Computed values

[r²SCAN] MoNi4Pd (F-43m) (remark: metallic, and in good metals electrons carry most of the heat): ratio of bulk modulus to shear modulus = 2.04, longitudinal sound velocity = 6.24 km s⁻¹, shear-wave speed c_s = 3.39 km s⁻¹, average acoustic velocity = 3.78 km s⁻¹, characteristic Debye temperature Θ = 494 K, minimal lattice thermal conductivity (k_min) = 1.4 W m⁻¹ K⁻¹
[r²SCAN] Ba2ZnIn3Sn4 (P-4m2) (remark: metallic, and in good metals electrons carry most of the heat): ratio of bulk modulus to shear modulus = 2.96, longitudinal sound velocity = 3.12 km s⁻¹, shear-wave speed c_s = 1.50 km s⁻¹, average acoustic velocity = 1.69 km s⁻¹, characteristic Debye temperature Θ = 161 K, minimal lattice thermal conductivity (k_min) = 0.35 W m⁻¹ K⁻¹
[r²SCAN] LaAuGa4 (P2_1/m) (remark: metallic, and in good metals electrons carry most of the heat): ratio of bulk modulus to shear modulus = 2.47, longitudinal sound velocity = 3.73 km s⁻¹, shear-wave speed c_s = 1.91 km s⁻¹, average acoustic velocity = 2.14 km s⁻¹, characteristic Debye temperature Θ = 235 K, minimal lattice thermal conductivity (k_min) = 0.57 W m⁻¹ K⁻¹
[r²SCAN] SrSnF6 (R-3): ratio of bulk modulus to shear modulus = 0.42, longitudinal sound velocity = 2.06 km s⁻¹, shear-wave speed c_s = 1.55 km s⁻¹, average acoustic velocity = 1.67 km s⁻¹, characteristic Debye temperature Θ = 183 K, minimal lattice thermal conductivity (k_min) = 0.39 W m⁻¹ K⁻¹
[r2SCAN+U] Na3Co(NO2)6 (R-3): ratio of bulk modulus to shear modulus = 2.06, longitudinal sound velocity = 4.66 km s⁻¹, shear-wave speed c_s = 2.53 km s⁻¹, average acoustic velocity = 2.82 km s⁻¹, characteristic Debye temperature Θ = 369 K, minimal lattice thermal conductivity (k_min) = 1.0 W m⁻¹ K⁻¹
[r²SCAN] HfRh2Au (P4/mmm) (remark: metallic, and in good metals electrons carry most of the heat): ratio of bulk modulus to shear modulus = 2.08, longitudinal sound velocity = 4.85 km s⁻¹, shear-wave speed c_s = 2.62 km s⁻¹, average acoustic velocity = 2.93 km s⁻¹, characteristic Debye temperature Θ = 347 K, minimal lattice thermal conductivity (k_min) = 0.89 W m⁻¹ K⁻¹
[r²SCAN] PrNiIn4 (Cmcm) (remark: metallic, and in good metals electrons carry most of the heat): ratio of bulk modulus to shear modulus = 2.07, longitudinal sound velocity = 3.87 km s⁻¹, shear-wave speed c_s = 2.10 km s⁻¹, average acoustic velocity = 2.34 km s⁻¹, characteristic Debye temperature Θ = 247 K, minimal lattice thermal conductivity (k_min) = 0.56 W m⁻¹ K⁻¹
[r²SCAN] Na3AlP3O9N (P2_13): ratio of bulk modulus to shear modulus = 1.64, longitudinal sound velocity = 6.37 km s⁻¹, shear-wave speed c_s = 3.69 km s⁻¹, average acoustic velocity = 4.10 km s⁻¹, characteristic Debye temperature Θ = 537 K, minimal lattice thermal conductivity (k_min) = 1.5 W m⁻¹ K⁻¹